When orthorhombic Tc2Bi2O7 [Ima2] is calculated with r2SCAN meta-GGA, the net magnetic moment per magnetic atom with unconstrained spin directions is 0.00 μ_B.
We ran r2SCAN meta-GGA on InIr2O6 [P21/m] and found that its net magnetic moment per magnetic atom with unconstrained spin directions is 0.00 μ_B.
When monoclinic FeAgF5 [C2/c] is calculated with r²SCAN+U, the net magnetic moment per magnetic atom with unconstrained spin directions is 0.00 μ_B.
When monoclinic Mn2CN2S2 [C2/m] is calculated with r²SCAN+rVV10, the net magnetic moment per magnetic atom with unconstrained spin directions is 0.00 μ_B.
When rhombohedral Fe4MnCaO8 [R3m] is calculated with r²SCAN+U, the net magnetic moment per magnetic atom with unconstrained spin directions is 0.00 μ_B.
We ran r²SCAN+rVV10 on BiRuO4 [C2] and found that its net magnetic moment per magnetic atom with unconstrained spin directions is 0.00 μ_B.
When monoclinic Sn4Mn3Li8O15 [C2/m] is calculated with r²SCAN+U, the net magnetic moment per magnetic atom with unconstrained spin directions is 0.00 μ_B.
When monoclinic Fe3Ca2O7 [P21] is calculated with r2SCAN meta-GGA, the net magnetic moment per magnetic atom with unconstrained spin directions is 0.00 μ_B.
When sillenite FeBi25O40 [P23] is calculated with r²SCAN+U, the net magnetic moment per magnetic atom with unconstrained spin directions is 0.00 μ_B.
When monoclinic WZnO3 [C2/c] is calculated with r²SCAN+U, the net magnetic moment per magnetic atom with unconstrained spin directions is 0.00 μ_B.
We ran r²SCAN+U on rhombohedral Os3FeY3NaO14 [R-3m] and found that its net magnetic moment per magnetic atom with unconstrained spin directions is 0.00 μ_B.
When orthorhombic Fe3Sb2O4Br4 [Cmce] is calculated with r²SCAN+U+rVV10, the net magnetic moment per magnetic atom with unconstrained spin directions is 0.00 μ_B.
When trigonal SrGeIrO6 [P312] is calculated with r2SCAN meta-GGA, the net magnetic moment per magnetic atom with unconstrained spin directions is 0.00 μ_B.
We ran r2SCAN meta-GGA on MgV3O9 [C2/c] and found that its net magnetic moment per magnetic atom with unconstrained spin directions is 0.50 μ_B.
When orthorhombic Mn5Zn3O8 [Pmc21] is calculated with r²SCAN+U, the net magnetic moment per magnetic atom with unconstrained spin directions is 0.00 μ_B.
We ran r2SCAN meta-GGA on monoclinic ZrAg3Cs2F12 [C2] and found that its net magnetic moment per magnetic atom with unconstrained spin directions is 0.00 μ_B.
We ran r²SCAN+rVV10 on Ru2Hg2O7 pyrochlore and found that its net magnetic moment per magnetic atom with unconstrained spin directions is 0.00 μ_B.
We ran r²SCAN+U on LTO CuLa2O4 and found that its net magnetic moment per magnetic atom with unconstrained spin directions is 0.00 μ_B.
We ran r²SCAN+U on Cs3Fe3Ru4O16 [P-43m] and found that its net magnetic moment per magnetic atom with unconstrained spin directions is 0.43 μ_B.
We ran r²SCAN+U on cubic Re4Cu3CaO12 [Im-3] and found that its net magnetic moment per magnetic atom with unconstrained spin directions is 0.00 μ_B.
When Zr2MoO6 [P-1] is calculated with r²SCAN+U, the net magnetic moment per magnetic atom with unconstrained spin directions is 2.00 μ_B.
We ran r²SCAN+U on Li3MnAl2NbO7 [Pca21] and found that its net magnetic moment per magnetic atom with unconstrained spin directions is 0.00 μ_B.
We ran r2SCAN meta-GGA on trigonal BaGeIrO6 [P312] and found that its net magnetic moment per magnetic atom with unconstrained spin directions is 0.00 μ_B.